Crystal  Symmetry  Functional  Result
rhombohedral Li3Si9B36C  #160  DFT-r2SCAN  reflectance (450 nm) 21 %; reflectance (550 nm) 16 %; reflectance (633 nm) 16 %; reflectance (650 nm) 15 %
hexagonal Mg3Rh3Ga2B  #189  DFT-r2SCAN  shear modulus 58.3 GPa; Young's modulus 152 GPa; Poisson ratio 0.30; density 6.97 g/cm³; hydrostatic bulk modulus 128 GPa; universal anisotropy index 0.25
triclinic Nd(NH2SO3)3·2H2O  #2  r2SCAN+rVV10  bulk modulus 29 GPa
triclinic C8H7CuIN3  #2  r2SCAN+rVV10  electron mass (at 14° from c) 6.4 m_e; electron mass (at 20° from [111]) 10 m_e; electron mass (at 15° from [1−1−1]) 15 m_e
trigonal Cs3BaHg2Cl9  #164  r2SCAN+rVV10  energy above hull 52 meV/atom; cohesive energy 3.06 eV/atom; density 4.19 g/cm³; formation energy with spin-orbit coupling -1.865 eV/atom
trigonal RbMgMoCl6  #149  r2SCAN+U+rVV10  magnetisation 0.13 T
rhombohedral LaB2C  #166  DFT-r2SCAN  electrons per atom (filled shells, La 5d) 1.8; band centre from the Fermi level (filled shells, La 5d) -3.45 eV; electrons per atom (filled shells, La 4f) 0.2; band centre from the Fermi level (filled shells, La 4f) -1.83 eV; electrons per atom (filled shells, B 2p) 2.3; band centre from the Fermi level (filled shells, B 2p) -4.26 eV
NiSn2  Fm-3m  DFT-r2SCAN  bulk modulus 94 GPa
tetragonal SrMgBiF  #129  r2SCAN shifted to the HSE06 gap+SOC  refractive index at long wavelengths 2.87; electronic permittivity 8.23; refractive index at 589 nm 3.45; birefringence at long wavelengths 0.177; birefringence at 589 nm 0.421; onset of direct absorption at 1 per μm 1.56 eV
hexagonal Hf6FeIn2  #189  DFT-r2SCAN  states at Fermi level with spin-orbit coupling 0.85 per eV per atom
Ga6AlSn  P4/mmm  DFT-r2SCAN  nearest neighbours (Ga–Al) 2.82 Å; nearest neighbours (Ga–Ga) 2.82 Å; nearest neighbours (Ga–Sn) 2.82 Å
Pd6AuGa2  Fmmm  DFT-r2SCAN  permittivity at 633 nm (ε1) -8.0; permittivity at 633 nm (ε2) 15
orthorhombic Rb2PdI2Br2  #25  r2SCAN+rVV10  electrons per atom (filled shells, Rb 4p) 6.0; band centre from the valence band top (filled shells, Rb 4p) -9.87 eV; electrons per atom (filled shells, Pd 4d) 9.1; band centre from the valence band top (filled shells, Pd 4d) -1.61 eV; electrons per atom (filled shells, I 5p) 5.4; band centre from the valence band top (filled shells, I 5p) -1.49 eV
Ti4AlBi2  I4/mcm  DFT-r2SCAN  mean Bader charge (Ti) 0.97 e; mean Bader charge (Al) -1.32 e; mean Bader charge (Bi) -1.28 e
monoclinic La2CoSnO6  #12  r2SCAN+U  mean Bader basin volume (La) 18.2 Å³; mean Bader basin volume (Co) 8.9 Å³; mean Bader basin volume (Sn) 9.5 Å³; mean Bader basin volume (O) 12.7 Å³
monoclinic Ag3Au4Al2  #12  DFT-r2SCAN  electrons per atom (filled shells, Ag 4d) 9.8; band centre from the Fermi level (filled shells, Ag 4d) -5.04 eV; electrons per atom (filled shells, Au 5d) 9.7; band centre from the Fermi level (filled shells, Au 5d) -5.11 eV; electrons per atom (filled shells, Al 3p) 2.5; band centre from the Fermi level (filled shells, Al 3p) -4.27 eV
monoclinic NaBa3MoO6  #15  r2SCAN+U  hole mass (at 13° from a) 7.1 m_e; hole mass (at 13° from the normal to the ab plane) 9.1 m_e; hole mass (along b) 12 m_e
tetragonal Ca2Rh4AlSi3  #115  DFT-r2SCAN  mean Bader basin volume (Ca) 12.7 Å³; mean Bader basin volume (Rh) 23.0 Å³; mean Bader basin volume (Al) 7.2 Å³; mean Bader basin volume (Si) 14.5 Å³
trigonal Ru2Rh2Pt  #164  DFT-r2SCAN  wavelength (dip in reflectance) 540 nm; reflectance (dip in reflectance) 73 %
RuOF  P21/c  DFT-r2SCAN  field gradient Vzz (Ru) -9.88 ×10²¹ V/m²; field gradient's asymmetry (Ru) 0.29; quadrupole coupling size (Ru) 110 MHz; highest NQR line (Ru) 32.4 MHz; field gradient Vzz (O) -6.78 ×10²¹ V/m²; field gradient's asymmetry (O) 0.36
HfRu2Al10  Cmcm  DFT-r2SCAN  states at the Fermi level 0.19 per eV per atom
cubic K2PrNpO6  #225  DFT-r2SCAN  volume 16.8 Å³ per atom
SrCuH3  Cmc21  DFT-r2SCAN  volume 12.3 Å³ per atom
orthorhombic Ho5Bi3  #62  r2SCAN+rVV10  net moment without 4f moments 0.19 μB per formula unit; magnetisation without 4f moments 0.010 T; spin polarisation at Fermi level percent without 4f moments 7